[r²SCAN ΔSCF on r²SCAN+rVV10 geometries] AlN(0001) with a 3:4 ratio of adsorbed F to top-layer Al, surface Al atom (bonded to 3 N, and to C and Zn of the adsorbate; 1.7 Å below the adsorbate-free surface's top heavy atom; one of 2 alike) beside intact adsorbed ZnEt2, coverage 1.00 per nm² (remark: its lab check passed, but had no case like this; the slab has an unscreened polarization field; the slab's own field lowers the top's lines by roughly 0.55 eV against the substrate's; at best metastable, as a reacted form is lower; a bond of the surface opens): core-level Al 2p3/2 binding-energy shift (relative to the substrate's own line) = 0.14 eV, initial-state part of the Al 2p3/2 shift (relative to the substrate's own line) = 0.15 eV
[r²SCAN ΔSCF on r²SCAN+rVV10 geometries] clean α-Al2O3(0001), surface Al atom (bonded to 5 O; 1.5 Å below the adsorbate-free surface's top heavy atom) beside intact adsorbed dicobalt hexacarbonyl tert-butylacetylene, coverage 0.73 per nm² (remark: its lab check passed, but had no case like this; a bond of the surface opens): core-level Al 2p3/2 binding-energy shift (relative to the substrate's own line) = 0.07 eV, initial-state part of the Al 2p3/2 shift (relative to the substrate's own line) = -0.01 eV, final-state (screening) part of the Al 2p3/2 shift (relative to the substrate's own line) = 0.08 eV